Calculated properties

Compound	Space group	System	Functional	Remark	Result
half-Heusler VFeSb	-	cell parameters taken from NbFeSb	r²SCAN	doubtful	min. optical phonon freq. at Γ (imag. as negative) 159.6 cm-1
Mg4SSeTe2	P4mm	-	PBE	-	cell volume per atom 23.3 A^3/atom
ordered CdS0.5Se0.5	P3m1	P3m1 ordered phase, 38% dissimilar pairs	vdW-DF-C09	doubtful: it includes the strain energy of another functional's geometry	ΔH_f -0.62 eV/atom
LiBa3Ru2O9	P63/mmc	-	r²SCAN	not the ground state	electronic density of states near the Fermi level (within about 0.4 eV) 0.255 states/eV per atom; spin polarisation near the Fermi level 98.32 %; highest spin magnetic moment among all atomic sites 1.215 μB
ZrMo2O8	-	2D sheet, biaxially strained in plane by +0.5%	HSE06@PBE	-	calculated minimum vertical band gap 5.161 eV
Mn2Hf2Ti2Si5	Ibam	-	PBE	-	ΔH_f -0.59 eV/atom
Fe9Pt2Ni	P4/mmm	-	LDA	-	magnetic moment 2.10 μ_B/atom
Al2NP	P-6m2	-	HSE03	-	calculated band-gap energy 0.45 eV